Computed values

Calculations on Cr1 P1 Rh1 (Pnma, orthorhombic) with r2SCAN yield an energy of formation of -0.7 eV per atom.